First-principles data

Formula; Symmetry; Case; Method; Remark; Calculated bandgap energy [eV]; experiment
Cu2SrO2; I4_1/amd, No. 141; ε_biax = +1.5% in the (001) plane; B3PW91; -; 3.65; unstrained Cu2SrO2 (tetragonal, I41/amd): band gap 3.3 eV (direct)
CdK2SiO4; I-4, No. 82; -; DD-r²SCANH; -; 6.38; -
Co3Sc2LuC6; C2, No. 5; -; PBEsol; -; 0.00; -
RhCsTe2; R-3m, No. 166; -; GW (G₀W₀@HSE06); -; 1.70; -
CdSe; Fm-3m; -2% biaxial strain in the (001) plane; HSE06; doubtful; 0.38; unstrained CdSe (phase not stated): band gap 1.74 eV (bulk, direct)
ScPdAg; I4mm; -; HISS; -; 0.00; -
NbTe2Cl2; C2/m, No. 12; -; optB88-vdW; -; 0.00; -
LaY4; I4/m; -; HSE06; -; 0.00; -
Rb4MgP2; R-3m; on the lattice of Rb4CdP2; HSE06; -; 1.02; -
SrBaO4; Cmmm, No. 65; -; DD-RSH-CAM; -; 6.31; -
Zn3SSe2; I-4m2, No. 119; +2.4% biaxial strain parallel to (001), zero out-of-plane strain; B3LYP; -; 2.65; -
HfTaSi; Fmmm; -; HSE12; -; 0.00; -
AlGeO3; P-31m, No. 162; P = 5 GPa; evGW0@PBEsol; -; 6.65; -
Cd4MgS3Te2; R3m, No. 160; lattice fixed to that of MgZn4S3Te2; HSE06; -; 1.17; -
Cu4Pd; I4/m, No. 87; -; HSE06; -; 0.00; -
GaAlY2N4; C2/m, No. 12; -; HSE06; -; 2.12; -